Calculated properties

the YScPd2(110) surface [Fm-3m] (7.1 Å thick layer) was studied in PBEsol, where its work function φ equals 3.52 eV.
C11b Cr2Al [I4/mmm] was studied in optB88-vdW, where its D(E) averaged from about 0.4 eV below to about 0.4 eV above EF equals 0.788 states/eV per atom.
ZrIr2 [I41/amd] was studied in HSE06, where its computed energy gap equals 0.00 eV. Measurements on ZrIr2 (Laves, Fd-3m) find a band gap of 0 eV (a metal, no gap).
Cd4TeSe2S [Cm] was studied in Stillinger-Weber (force field), where its volume equals 28.4 Å3/atom.